Computed values

At the HSE06 on r2SCAN geometries level, an O atom (bonded to 4 In; 3.00 Å from the defect) at an O vacancy holding one H (charge +1; as H on metal; the missing O was bonded to 3 In and 1 Ga; nearest metals In at 2.1 Å, In at 2.4 Å, In at 2.5 Å, Ga at 3.2 Å and Ga at 3.4 Å) in amorphous In-Ga oxide (In:Ga = 3:1) (remark: such values missed their lab check; a learned potential made the glass; includes a lasting rearrangement of the glass) shows a quadrupole coupling C_Q of ¹⁷O of -2.99 MHz.
According to r2SCAN meta-GGA, an ordered alloy with P on 1 of 8 N sites in AlN in P63mc (wurtzite structure, neutral Al8N7P cell of symmetry P3m1, in shear on (10-10) along [-12-10], other stresses relaxed) has a strain normal to the plane (at 21% shear strain) of 2.9 %.